First-principles data

[HSE06 on r²SCAN geometries] heavily antimony-doped GaN (P63mc, 6.25% of the nitrogen replaced, 2.7×10²¹ dopant atoms/cm³), periodic array of neutral dopants, at the undoped r2SCAN lattice, no spin-orbit coupling (remark: not checked against measurements; the valence band edge is ill-defined): calculated mean energy of the third-lowest impurity band in the gap (above the valence band edge) = 1.66 eV, calculated bottom of the third-lowest impurity band in the gap (above the valence band edge) = 0.83 eV, calculated top of the third-lowest impurity band in the gap (above the valence band edge) = 2.31 eV, filling of the third-lowest impurity band in the gap = 100 %, share on Sb of the third-lowest impurity band in the gap = 43 %, share on Sb's neighbors of the third-lowest impurity band in the gap = 22 %